* elemental silicon (Si) (Fd-3m), (111) cleavage through a layer of interstitial Ni, Γ_Ni = 1.95 nm⁻² (1 per 4 primitive 2D cells), cell charge q = 0, cleaved between atomic planes spaced by 2.36 Å: r2SCAN+rVV10 on r2SCAN geometries (remark: not checked against measurements) change in the rigid work of separation per Ni atom (from the pure crystal's) 0.52 eV, peak traction (in rigid separation, estimated at r2SCAN's peak opening) 20.9 GPa, relative change in the peak traction (from the pure crystal's, estimated at r2SCAN's peak opening) -8.2 %